Computed values

When a Hf substitutional on Ga in rhombohedral ZnInGaO₄ [R3m, no. 160] (ordered model, charge +1, no free-carrier scattering, averaged over directions) is calculated with r2SCAN + T-matrix and Boltzmann transport (remark: this method missed its lab check on dopants that give free carriers; the defect's scattering is probably a little low; the real, disordered material conducts heat much less well), the κ_lat(300 K) at a defect concentration of 1×10¹⁷ cm⁻³ is 24.8 W/m·K, the κph (T = 300 K, n_def = 1 × 10¹⁸ cm⁻³) is 24.7 W/m·K, the κL at room temperature with 1 × 10¹⁹ defects/cm³ is 24.2 W/m·K, the phonon thermal conductivity at room temperature and a defect density of 1 × 10²⁰ cm⁻³ is 21.0 W/m·K and the lattice thermal conductivity at room temperature for a defect concentration of 1 × 10²¹ cm⁻³ is 12.5 W/m·K.

We ran HSE06 (partly with r2SCAN force constants) + T-matrix and Boltzmann transport on C on N's site in β-Si3N4 [P63/m] (2c (on the threefold axis) N site, charge -1, no free-carrier scattering, 1e20 defects/cm³, averaged over directions) (remark: the same calculation in r2SCAN missed its lab check on dopants that give free carriers; the defect's scattering is probably a little low; the change in the bonds probably reaches beyond the atoms calculated; this method makes the pure crystal's conductivity far too high) and found that its lattice thermal conductivity at room temperature with a boundary scattering length of 20 nm is 23.9 W/m·K, its lattice thermal conductivity at room temperature with a boundary scattering length of 100 nm is 59.9 W/m·K and its lattice thermal conductivity at room temperature with a boundary scattering length of 1000 nm is 124 W/m·K.

When the C vacancy in 3C-SiC [F4̄3m, no. 216] (charge +2, no free-carrier scattering) is calculated with HSE06 (partly with r2SCAN force constants) + T-matrix and Boltzmann transport (remark: the same calculation in r2SCAN missed its lab check on dopants that give free carriers; the defect's scattering is probably a little low; may not be converged in the phonon mesh; from a small supercell, whose images affect the defect strongly; a lower structure may have been missed; this charge state may not be the stable one), the κ_lat(300 K) at a defect concentration of 1×10¹⁷ cm⁻³ is 539 W/m·K, the κph (T = 300 K, n_def = 1 × 10¹⁸ cm⁻³) is 520 W/m·K, the κL at room temperature with 1 × 10¹⁹ defects/cm³ is 421 W/m·K, the phonon thermal conductivity at room temperature and a defect density of 1 × 10²⁰ cm⁻³ is 233 W/m·K and the lattice thermal conductivity at room temperature for a defect concentration of 1 × 10²¹ cm⁻³ is 95.9 W/m·K.

We ran r2SCAN + T-matrix and Boltzmann transport on Sb on B's site in zinc-blende BP [F-43m] (neutral, 1e20 defects/cm³) (remark: this method missed its lab check; rough, as its electronic state depends on the k-points) and found that its κL (300 K, defect mass perturbation only) is 136 W/m·K and its lattice thermal conductivity κL at room temperature including only the force-constant perturbation of the defect is 163 W/m·K.

We ran PBEsol (partly with r2SCAN force constants) + T-matrix and Boltzmann transport on a Hf substitutional on B in cubic BN (charge +1, no free-carrier scattering, 1e20 defects/cm³) (remark: the same calculation in r2SCAN missed its lab check on dopants that give free carriers; the defect's scattering is probably a little low; from a small supercell, whose images affect the defect strongly) and found that its lattice thermal conductivity κL at room temperature including only the force-constant perturbation of the defect is 324 W/m·K.

We ran HSE06 (partly with r2SCAN force constants) + T-matrix and Boltzmann transport on a Fe substitutional on Ga in hexagonal GaN (neutral, 5 unpaired electrons, 1e20 defects/cm³, averaged over directions) (remark: the same calculation in r2SCAN missed its lab check; leaves out scattering by the defect's spin or reorientation) and found that its κL (300 K, defect mass perturbation only) is 222 W/m·K and its lattice thermal conductivity κL at room temperature including only the force-constant perturbation of the defect is 224 W/m·K.

We ran r2SCAN + T-matrix and Boltzmann transport on S on C's site in C [Fd-3m] (charge +1, 1 unpaired electron, no free-carrier scattering) (remark: this method missed its lab check on dopants that give free carriers; leaves out scattering by the defect's spin or reorientation) and found that its κ_lat(300 K) at a defect concentration of 1×10¹⁷ cm⁻³ is 2320 W/m·K, its κph (T = 300 K, n_def = 1 × 10¹⁸ cm⁻³) is 2150 W/m·K, its κL at room temperature with 1 × 10¹⁹ defects/cm³ is 1460 W/m·K and its phonon thermal conductivity at room temperature and a defect density of 1 × 10²⁰ cm⁻³ is 592 W/m·K.

We ran r2SCAN + T-matrix and Boltzmann transport on a Sr substitutional on Al in 2H-AlN (charge -1, no free-carrier scattering, 1e20 defects/cm³, averaged over directions) (remark: this method missed its lab check on dopants that give free carriers) and found that its κL (300 K, defect mass perturbation only) is 166 W/m·K.

We ran HSE06 (partly with r2SCAN force constants) + T-matrix and Boltzmann transport on a Ba substitutional on Al in α-Al₂O₃ (charge -1, Ba relaxed off the site, no free-carrier scattering, 1e20 defects/cm³, averaged over directions) (remark: the same calculation in r2SCAN missed its lab check on dopants that give free carriers; the defect's scattering is probably a little low) and found that its lattice thermal conductivity κL at room temperature including only the force-constant perturbation of the defect is 30.3 W/m·K.

We ran HSE06 (partly with r2SCAN force constants) + T-matrix and Boltzmann transport on Hf at a substitutional site in c-Si (neutral, Hf relaxed off the site) (remark: the same calculation in r2SCAN missed its lab check; from a small supercell, whose images affect the defect strongly) and found that its κ_lat(300 K) at a defect concentration of 1×10¹⁷ cm⁻³ is 171 W/m·K, its κph (T = 300 K, n_def = 1 × 10¹⁸ cm⁻³) is 156 W/m·K, its κL at room temperature with 1 × 10¹⁹ defects/cm³ is 108 W/m·K and its phonon thermal conductivity at room temperature and a defect density of 1 × 10²⁰ cm⁻³ is 44.2 W/m·K.

When Al on In's site in bixbyite In2O3 [Ia-3] (S6-symmetric In site, charge +2, no free-carrier scattering, 1e20 defects/cm³) is calculated with HSE06 (partly with r2SCAN force constants) + T-matrix and Boltzmann transport (remark: the same calculation in r2SCAN missed its lab check on dopants that give free carriers; rough, as an atom is too loosely held to be harmonic), the κL (300 K, defect mass perturbation only) is 12.3 W/m·K.

When an Y substitutional on B in zinc-blende BAs (neutral, Y relaxed off the site, like an interstitial beside a vacancy) is calculated with PBEsol (partly with r2SCAN force constants) + T-matrix and Boltzmann transport (remark: the same calculation in r2SCAN missed its lab check; from a small supercell, whose images affect the defect strongly), the κ_lat(300 K) at a defect concentration of 1×10¹⁷ cm⁻³ is 1220 W/m·K, the κph (T = 300 K, n_def = 1 × 10¹⁸ cm⁻³) is 959 W/m·K, the κL at room temperature with 1 × 10¹⁹ defects/cm³ is 360 W/m·K and the phonon thermal conductivity at room temperature and a defect density of 1 × 10²⁰ cm⁻³ is 92.8 W/m·K.

When a Be substitutional on In in ZB InAs (charge -1, no free-carrier scattering) is calculated with r2SCAN + T-matrix and Boltzmann transport (remark: this method missed its lab check on dopants that give free carriers; the defect's scattering is probably a little low; the host's gap nearly or wholly closes in this functional), the κ_lat(300 K) at a defect concentration of 1×10¹⁷ cm⁻³ is 24.2 W/m·K, the κph (T = 300 K, n_def = 1 × 10¹⁸ cm⁻³) is 24.0 W/m·K, the κL at room temperature with 1 × 10¹⁹ defects/cm³ is 22.8 W/m·K, the phonon thermal conductivity at room temperature and a defect density of 1 × 10²⁰ cm⁻³ is 16.7 W/m·K and the lattice thermal conductivity at room temperature for a defect concentration of 1 × 10²¹ cm⁻³ is 7.51 W/m·K.

We ran HSE06 (partly with r2SCAN force constants) + T-matrix and Boltzmann transport on Cu on Al's site in AlSb [F-43m] (charge -2, no free-carrier scattering, 1e20 defects/cm³) (remark: the same calculation in r2SCAN missed its lab check on dopants that give free carriers; the defect's scattering is probably a little low) and found that its lattice thermal conductivity κL at room temperature including only the force-constant perturbation of the defect is 43.7 W/m·K.

When a C substitutional on Ga in zinc-blende GaAs [F4̄3m, no. 216] (charge -1, no free-carrier scattering, 1e20 defects/cm³) is calculated with HSE06 (partly with r2SCAN force constants) + T-matrix and Boltzmann transport (remark: the same calculation in r2SCAN missed its lab check on dopants that give free carriers; from a small supercell, whose images affect the defect strongly; the force constants are rough), the κL (300 K, defect mass perturbation only) is 38.2 W/m·K.

When an Al substitutional on Ge in rutile GeO₂ [P4₂/mnm, no. 136] (charge -1, no free-carrier scattering, 1e20 defects/cm³, averaged over directions) is calculated with HSE06 (partly with r2SCAN force constants) + T-matrix and Boltzmann transport (remark: the same calculation in r2SCAN missed its lab check on dopants that give free carriers), the κL (300 K, defect mass perturbation only) is 49.4 W/m·K.

When a Se substitutional on O in zincite (ZnO) (neutral, 1e20 defects/cm³, averaged over directions) is calculated with r2SCAN + T-matrix and Boltzmann transport (remark: this method missed its lab check), the lattice thermal conductivity at room temperature with a boundary scattering length of 20 nm is 9.27 W/m·K, the lattice thermal conductivity at room temperature with a boundary scattering length of 100 nm is 16.1 W/m·K and the lattice thermal conductivity at room temperature with a boundary scattering length of 1000 nm is 23.7 W/m·K.

We ran PBEsol (partly with r2SCAN force constants) + T-matrix and Boltzmann transport on a Zn substitutional on Mg in B1 MgO (neutral, 1e20 defects/cm³) (remark: the same calculation in r2SCAN missed its lab check) and found that its κL (300 K, defect mass perturbation only) is 46.2 W/m·K and its lattice thermal conductivity κL at room temperature including only the force-constant perturbation of the defect is 52.5 W/m·K.

When P on N's site in wurtzite InN [P63mc] (neutral, 1e20 defects/cm³, averaged over directions) is calculated with PBEsol (partly with r2SCAN force constants) + T-matrix and Boltzmann transport (remark: the same calculation in r2SCAN missed its lab check; the host's gap nearly or wholly closes in this functional), the κL (300 K, defect mass perturbation only) is 110 W/m·K and the lattice thermal conductivity κL at room temperature including only the force-constant perturbation of the defect is 67.0 W/m·K.

We ran HSE06 (partly with r2SCAN force constants) + T-matrix and Boltzmann transport on a B substitutional on Zn in sphalerite ZnSe (charge +1, no free-carrier scattering) (remark: the same calculation in r2SCAN missed its lab check on dopants that give free carriers; the defect's scattering is probably a little low) and found that its κ_lat(300 K) at a defect concentration of 1×10¹⁷ cm⁻³ is 17.5 W/m·K, its κph (T = 300 K, n_def = 1 × 10¹⁸ cm⁻³) is 17.5 W/m·K, its κL at room temperature with 1 × 10¹⁹ defects/cm³ is 16.9 W/m·K, its phonon thermal conductivity at room temperature and a defect density of 1 × 10²⁰ cm⁻³ is 13.7 W/m·K and its lattice thermal conductivity at room temperature for a defect concentration of 1 × 10²¹ cm⁻³ is 7.49 W/m·K.

We ran HSE06 (partly with r2SCAN force constants) + T-matrix and Boltzmann transport on V on In's site in zinc-blende InP [F-43m] (neutral, 2 unpaired electrons, 1e20 defects/cm³) (remark: the same calculation in r2SCAN missed its lab check; leaves out scattering by the defect's spin or reorientation) and found that its lattice thermal conductivity at room temperature with a boundary scattering length of 20 nm is 4.11 W/m·K, its lattice thermal conductivity at room temperature with a boundary scattering length of 100 nm is 9.69 W/m·K and its lattice thermal conductivity at room temperature with a boundary scattering length of 1000 nm is 21.6 W/m·K.

We ran PBEsol (partly with r2SCAN force constants) + T-matrix and Boltzmann transport on F in an interstitial position in diamond-cubic Ge (charge -1, no free-carrier scattering) (remark: the same calculation in r2SCAN missed its lab check on dopants that give free carriers; the host's gap nearly or wholly closes in this functional) and found that its κ_lat(300 K) at a defect concentration of 1×10¹⁷ cm⁻³ is 49.9 W/m·K, its κph (T = 300 K, n_def = 1 × 10¹⁸ cm⁻³) is 49.7 W/m·K, its κL at room temperature with 1 × 10¹⁹ defects/cm³ is 48.2 W/m·K, its phonon thermal conductivity at room temperature and a defect density of 1 × 10²⁰ cm⁻³ is 41.0 W/m·K and its lattice thermal conductivity at room temperature for a defect concentration of 1 × 10²¹ cm⁻³ is 26.3 W/m·K.

When a Mg substitutional on Be in wurtzite BeO (neutral, 1e20 defects/cm³, averaged over directions) is calculated with PBEsol (partly with r2SCAN force constants) + T-matrix and Boltzmann transport (remark: the same calculation in r2SCAN missed its lab check), the κL (300 K, defect mass perturbation only) is 259 W/m·K and the lattice thermal conductivity κL at room temperature including only the force-constant perturbation of the defect is 238 W/m·K.

When Y on Sn's site in rutile SnO2 [P42/mnm] (charge -1, no free-carrier scattering, 1e20 defects/cm³) is calculated with HSE06 (partly with r2SCAN force constants) + T-matrix and Boltzmann transport (remark: the same calculation in r2SCAN missed its lab check on dopants that give free carriers; the defect's scattering is probably a little low), the lattice thermal conductivity perpendicular to the c axis at room temperature is 35.3 W/m·K and the κL ∥ c at room temperature is 52.9 W/m·K.

When Al on Ga's site in alpha-Ga2O3 [R-3c] (neutral, 1e20 defects/cm³, averaged over directions) is calculated with r2SCAN + T-matrix and Boltzmann transport (remark: this method missed its lab check), the lattice thermal conductivity at room temperature with a boundary scattering length of 20 nm is 5.79 W/m·K, the lattice thermal conductivity at room temperature with a boundary scattering length of 100 nm is 9.00 W/m·K and the lattice thermal conductivity at room temperature with a boundary scattering length of 1000 nm is 13.3 W/m·K.

When a Ge substitutional on Ga in zinc-blende GaSb [F4̄3m, no. 216] (charge +1, no free-carrier scattering, 1e20 defects/cm³) is calculated with r2SCAN + T-matrix and Boltzmann transport (remark: this method missed its lab check on dopants that give free carriers; the defect's scattering is probably a little low; the change in the bonds probably reaches beyond the atoms calculated), the lattice thermal conductivity at room temperature with a boundary scattering length of 20 nm is 4.39 W/m·K, the lattice thermal conductivity at room temperature with a boundary scattering length of 100 nm is 10.3 W/m·K and the lattice thermal conductivity at room temperature with a boundary scattering length of 1000 nm is 22.0 W/m·K.